Computed values

Formula	System	Method	Remark	Electronic energy of reaction [eV]	ΔG at 200 °C with each gas at 1 bar [eV]	ΔG at 300 °C with each gas at 1 bar [eV]	ΔG at 400 °C with each gas at 1 bar [eV]
overall reaction WCl<sub>5</sub>(g) + (5/2) HCOOH(g) = W(s) + (5/2) CO<sub>2</sub>(g) + 5 HCl(g)	-	RPBE//rev-vdW-DF2	this method missed its lab check, putting depositions too far uphill	0.24	-2.54	-3.03	-3.51
reaction Ni(iPr-dad)2(g) + AlH3(N(CH3)3)(g) → NiAl(s) + 2 iPr-dad(g) + N(CH3)3(g) + 3/2 H2(g)	iPr-dad: 1,4-diisopropyl-1,4-diazabutadiene	optB88-vdW//rev-vdW-DF2	this method missed its lab check, putting depositions too far uphill	-0.13	-2.17	-2.57	-2.96
reaction 2 Co(acac)3(g) + 9 Al(CH3)3(g) → Co2Al9(s) + 9/2 CH3CHCH2(g) + 15/2 C2H4(g) + 12 CO(g) + 33/2 CH4(g)	acac: acetylacetonate	r2SCAN+rVV10//rev-vdW-DF2	this method missed its lab check, putting depositions too far uphill	12.62	-7.12	-10.92	-14.65
reaction CoCp2(g) + 20/3 O3(g) → Co(s) + 10 CO2(g) + 5 H2(g)	-	rev-vdW-DF2	this method missed its lab check, putting depositions too far uphill	-49.80	-54.58	-55.47	-56.37
reaction 9/4 Pt(s) + O3(g) → 3/4 Pt3O4(s)	-	r2SCAN+rVV10//rev-vdW-DF2	not checked against measurements	-4.86	-3.79	-3.58	-3.38
reaction Cu(hfac)2(g) + 7/3 Al(CH3)3(g) → CuAl2(s) + 1/3 Al(hfac)(CH3)2(g) + CF2CCHCCF(g) + 19/3 CH3F(g) + 10/3 CO(g) + 2/3 HF(g)	hfac: hexafluoroacetylacetonate	RPBE//rev-vdW-DF2	this method missed its lab check, putting depositions too far uphill	4.61	-1.63	-2.87	-4.09
reaction 5 TiCl4(g) + 16 Si2Cl6(g) → Ti5Si3(s) + 29 SiCl4(g)	-	RPBE//rev-vdW-DF2	this method missed its lab check, putting depositions too far uphill	1.73	-2.02	-2.68	-3.30
reaction Rh(hfac)(CO)2(g) + 5/2 O2(g) → Rh(s) + 5/2 CF2O(g) + 2 CO2(g) + 5/2 CO(g) + HF(g)	hfac: hexafluoroacetylacetonate	rev-vdW-DF2	this method missed its lab check, putting depositions too far uphill	-8.47	-12.00	-12.69	-13.37
reaction 2 MoOCl4(g) + 21/2 SiH2Cl2(g) → MoSi2(s) + MoO2Cl2(g) + 3/2 SiCl4(g) + 7 SiHCl3(g) + 7 H2(g)	-	r2SCAN+rVV10//rev-vdW-DF2	this method missed its lab check, putting depositions too far uphill	-6.06	-7.78	-8.07	-8.39
ZrF<sub>4</sub> + 7/2 [AlI<sub>3</sub>]2 + 21/2 H<sub>2</sub> → ZrAl<sub>3</sub> + 4 AlF + 21 HI, with ZrAl<sub>3</sub> solid and all other species gaseous	-	optB88-vdW//rev-vdW-DF2	this method missed its lab check, putting depositions too far uphill	28.41	20.31	18.80	17.33
reaction Ni(iPr-dad)2(g) + 12 HCOOH(g) → Ni(s) + 4 HCN(g) + 24 CO(g) + 26 H2(g)	iPr-dad: 1,4-diisopropyl-1,4-diazabutadiene	optB88-vdW//rev-vdW-DF2	this method missed its lab check, putting depositions too far uphill	37.27	3.00	-2.71	-8.47
reaction 2 NiCp2(g) + 13/4 [AlH(CH3)2]2(g) → Ni2Al3(s) + 7/2 Al(CH3)3(g) + 4 CpH(g) + 5/2 CH4(g)	-	rev-vdW-DF2	this method missed its lab check, putting depositions too far uphill	-4.53	-7.35	-7.98	-8.59
reaction of gaseous TiF<sub>4</sub> with 4 SiH<sub>2</sub>Cl<sub>2</sub>(g) to give solid TiSi<sub>2</sub>, 2 SiF<sub>2</sub>(g) and 8 HCl(g)	-	optB88-vdW//rev-vdW-DF2	this method missed its lab check, putting depositions too far uphill	8.49	5.19	4.55	3.90
the reaction Cu(hfac)(cod)(g) + 8 O3(g) + 5/2 H2(g) → Cu(s) + cod(g) + 5 CO2(g) + 8 O2(g) + 6 HF(g)	cod: 1,5-cyclooctadiene, hfac: hexafluoroacetylacetonate	RPBE//rev-vdW-DF2	this method missed its lab check, putting depositions too far uphill	-32.23	-38.11	-39.40	-40.66
reaction Ru(CH2CHCH2)2(cod)(g) + 3 HCHO(g) → Ru(s) + 7 C2H2(g) + 3 CO(g) + 7 H2(g)	cod: 1,5-cyclooctadiene	optB88-vdW//rev-vdW-DF2	this method missed its lab check, putting depositions too far uphill	17.62	6.18	4.22	2.23
reaction Ni(EtCp)2(g) + 4 SiH2I2(g) → NiSi2(s) + 2 cyclo[C(CHCH3)CHCHCHCH](g) + 2 SiI4(g) + 5 H2(g)	-	optB88-vdW//rev-vdW-DF2	this method missed its lab check, putting depositions too far uphill	0.25	-2.16	-2.57	-3.00